RhI<sub>3</sub> (rhodium(III) iodide) [C2/m] | r²SCAN+rVV10 shifted to the HSE06 gap | refractive index at 589 nm for light polarized nearly perpendicular to the ab plane: 3.44 | n<sub>b</sub>(589 nm): 3.81 | principal refractive index at 589 nm (9° from a): 3.94
SrCaSn [P2<sub>1</sub>/m] | r²SCAN shifted to the HSE06 gap | principal refractive index at 589 nm (43° from a): 4.40 | n<sub>b</sub>(589 nm): 3.78 | principal refractive index at 589 nm (axis inclined 43° to c): 4.70